Simulation summary

r²SCAN predicts that Rh2Y3Li (P-3m1) has a wavelength (dip in reflectance) of 410 nm and a reflectance (dip in reflectance) of 36 %.
r²SCAN gives Ag2Sr2Ba (P4/mbm) a wavelength (dip in reflectance) of 680 nm and a reflectance (dip in reflectance) of 59 %.